cubic Y₂O₃, (F_O–N_O) defect complex, charge -1, spin 1/2, about C1 symmetry, nucleus: F with 4 Y at 2.30 to 2.46 Å, part of the defect, 2.32 Å from the atom with the most spin by DD-PBE0 on HSE06 geometries (remark: this charge is never the stable one) => isotropic ¹⁹F hyperfine coupling a 226 MHz, axial ¹⁹F hyperfine coupling b (A∥ = a + 2b) 29.7 MHz, net spin on the atom (in its Voronoi cell) 0.097 electrons
H-terminated Si₀.₂₅Ge₀.₇₅(001)-(2×1) apart from the reaction site, pseudomorphically strained to Si (−3.0%), reaction Ge2H6(g) → GeH3* + GeH3* (dissociative adsorption) at the two atoms of one dimer (bare Si and bare Si), 2.36 nm² cell by transition-state theory on r2SCAN+rVV10 (remark: this method missed its lab check on barriers; a lower path may exist; one random arrangement of the alloy) => log10 of the rate of crossing the barrier in s⁻¹ (from the gas at 1 Torr, per free site, 300 °C) -0.1, log10 of the rate of crossing the barrier in s⁻¹ (from the gas at 1 Torr, per free site, 400 °C) 0.1, log10 of the rate of crossing the barrier in s⁻¹ (from the gas at 1 Torr, per free site, 500 °C) 0.3, log10 of the rate constant of crossing the barrier in s⁻¹ (from the adsorbed state, 300 °C) 6.6, log10 of the rate constant of crossing the barrier in s⁻¹ (from the adsorbed state, 400 °C) 7.5, log10 of the rate constant of crossing the barrier in s⁻¹ (from the adsorbed state, 500 °C) 8.1
ClF3 adsorbed on Si0.5Ge0.5(100)-(2×1), with one Cl on each dimer atom, coverage 0.82 per nm², reacted: split into Cl (on Si) and 3 × F (on Si), 3 Cl-F bonds opened by RPBE-D3//r2SCAN+rVV10 (remark: not checked against measurements; one random arrangement of the alloy; other products may be lower) => reactive adsorption energy from the gas (negative if exothermic) -9.40 eV
initially bare tetragonal SrTiO3(001), TiO2-ended, after replacing 7.4 O per nm² by S, reaction O(surface) + H2S(g) → S(surface) + H2O(g), 1.21 nm² cell by rev-vdW-DF2//r2SCAN+rVV10 (remark: not checked against measurements; a rebuilt layer, which a real surface needn't reach) => mean reaction energy (from zero up to this coverage) 0.16 eV, mean reaction energy (from 5.0 per nm² up to this coverage) 0.44 eV
MoOF₄(a) → MoOF₃(a) + F(a) on the Mo(110) surface with a preadsorbed boron density of 23.2 atoms/nm², 1.12 nm² cell by rev-vdW-DF2 (remark: this method missed its lab check on clean surfaces' barriers; DFT didn't follow the whole path) => activation barrier from the adsorbed reactant 0.14 eV, energy of the transition state relative to the gas-phase reactant -0.43 eV
cubic BN (F-43m) with Se on 1.56% of the N sites (1.3×10²¹ cm⁻³), periodic array of neutral dopants, at the undoped r2SCAN lattice, no spin-orbit coupling by TASK on r2SCAN geometries (remark: the same calculation in HSE06 missed its lab check) => computed change in the band gap on doping (between the host-like band edges) -0.243 eV
NH₄⁺-assisted cleavage by F⁻ of the Si–Ge bond in a SiH₃-GeH₃ cluster representing SiGe in water, 3 further explicit waters, etchant at 1 mol/L, its parts already together, associative path by r2SCAN-D4/SMD//B3LYP-D4 (remark: this method missed its lab check; ωB97M-V's barriers for Ge and SiGe are far above those from measured etch rates) => Gibbs energy barrier at 25 °C (largest rise from the reactants or any minimum reached first) 74.7 kJ/mol, log10 of the Eyring rate per bond in s⁻¹ (25 °C, 1 mol/L of preassociated etchant) -0.3
aqueous etching reaction in which HF acts with HCl to split the Si–N bond of Si(NH₂)(OH)₂-NH₂ (a model cluster for Si3N4), 3 further explicit waters, etchant at 1 mol/L, its parts already together, associative path by DLPNO-CCSD(T)/CBS//B3LYP-D4 plus ωB97M-V/SMD solvation (remark: this method missed its lab check) => Gibbs energy of the reactant complex relative to the separated reactants (25 °C) -38.0 kJ/mol, Gibbs energy of the first transition state relative to the separated reactants (Si-F forms and H transfer, 25 °C) -16.1 kJ/mol, Gibbs energy of the first intermediate relative to the separated reactants (adduct, 25 °C) -64.1 kJ/mol, Gibbs energy of the second transition state relative to the separated reactants (2 H transfers, 25 °C) -53.4 kJ/mol, Gibbs energy of the second intermediate relative to the separated reactants (adduct, 25 °C) -59.8 kJ/mol, Gibbs energy of the third transition state relative to the separated reactants (3 H transfers, 25 °C) -52.0 kJ/mol
amorphous SiO₂ with 4.1 OH groups/nm², Si atom (in C3H9OSi; bonded to H, O and C, and to O of the surface) of the adsorbed product of the step O-H* + SiHMe(OEt)2 → O-SiHMe(OEt)* + EtOH, coverage 0.69 per nm² by PBEsol ΔSCF on r2SCAN+rVV10 geometries (remark: its lab check passed, but had no case like this; one small patch, and a learned potential made the glass; the surface is metastable, as it has a lower form; the product may have lower forms) => core-level Si 2p3/2 binding energy (from the vacuum level of the adsorbate-free surface, calibrated to one measured line) 107.38 eV, core-level Si 2p3/2 binding-energy shift (relative to the substrate's own line) -1.20 eV
am-Ga₂O₃, O atom (bonded to 3 Ga; 2.74 Å from the defect) at an O vacancy (charge +2; the missing O was bonded to 4 Ga; nearest metals Ga at 2.1 Å, Ga at 2.2 Å, Ga at 2.3 Å, Ga at 2.5 Å and Ga at 3.4 Å) by LAK on r2SCAN geometries (remark: such values missed their lab check; a learned potential made the glass) => quadrupole coupling C_Q of ¹⁷O 5.10 MHz
Nb(110) surface carrying 6.5 adsorbed sulfur atoms per nm², with no termination before adsorption, reaction S(g) → S(surface), 0.92 nm² cell by rev-vdW-DF2//r2SCAN+rVV10 (remark: r2SCAN+rVV10 missed its lab check) => mean reaction energy (from zero up to this coverage) -6.32 eV
short-circuited IrAl(001)/Zn₀.₆₇Mg₀.₃₃O(0001)/IrAl(001) capacitor with a wurtzite film and Al-terminated electrodes, 8 cation planes thick, ordered alloy with zigzag chains of the rarer cation, CsCl-type IrAl strained to fit the film, single domain by LDA on r2SCAN+rVV10 geometries (remark: the same calculation in HSE06 missed its lab check; the electrode is strained by up to 6.2%; an interface reacted; a band edge is near the Fermi level in r2SCAN+rVV10, so carriers may spill into the film) => electron barrier (interface that the polarization points away from) -0.97 eV, electron barrier (interface that the polarization points toward) -0.39 eV, hole barrier (interface that the polarization points away from) 2.61 eV, hole barrier (interface that the polarization points toward) 2.03 eV